crystal & system & theory & remark & ionization potential [eV] \\
\hline
PbHgTe2 & sheet & HSE06 & doubtful: the k-mesh, or the interpolation on it, may be too coarse & 5.61 \\